First-principles data

HSE06 ΔSCF on r²SCAN+rVV10 geometries run on β-Si3N4(0001) termination carrying 6.0 NH2 + 6.0 NH per nm², Hf atom (in C4H14HfN3; bonded to 3 N, and to 2 N of the surface) of the adsorbed product of the step N-Hf(NMe2)3* + NH3 → N-Hf(NH2)(NMe2)2* + HNMe2 (earlier: Hf(NMe2)4 binds at N-H and loses NMe2 as HNMe2), θ = 0.67 nm⁻² (remark: not checked against measurements; the product may have lower forms; less sure for a transition metal in a compound) finished: ΔBE(Hf 4f7/2) vs. Hf bound to 4 N in Hf(NMe2)4(g) = -1.14 eV
RPBE run on Al self-diffusion along the coincidence interface of Al(111) with Al2-terminated α-Al2O3(0001), surface cell ratio 3:1, misorientation 30°, ε1 = 2.8% and ε2 = 2.8% in Al2O3 (remark: the same calculation in r2SCAN missed its lab check; an idealized interface; the interface's composition is only metastable; a lower structure of the clean boundary exists) finished: energy barrier for aluminum-vacancy migration parallel to [-101] = 0.43 eV, energy barrier for aluminum-vacancy migration parallel to [1-21] = 0.43 eV, aluminum self-interstitial migration barrier, [-101] direction = 0.20 eV, aluminum self-interstitial migration barrier, [1-21] direction = 0.20 eV
RPBE//r²SCAN+rVV10 run on clean Si(001)-(2×1), reaction SiH3CH3(g) → SiH2CH3* + H* (dissociative adsorption; SiH2CH3 goes to the Ge atom and H to the Si atom) at the two atoms of one dimer (bare Si and bare Ge), surface supercell of 2.36 nm² (remark: not checked against measurements) finished: reactant adsorption energy (negative if bound) = 0.04 eV, E_rxn (product vs. separated reactants) = -1.28 eV
r²SCAN molecular dynamics run on clean Si(100) (p(2×2), buckled dimers), one impact of a neutral 5 eV Cl atom, incident along the normal, on a line that passes 1.79 Å from Si at the top and 0.84 Å from Si 1.4 Å below the top, slab at 0 K (remark: not checked against measurements; one trajectory, not a mean) finished: relaxed depth of the Cl that stays (below the host's highest atom, negative above it) = -1.6 Å, number of the slab's bonds left broken (between the atoms that remain, after relaxing) = 0.00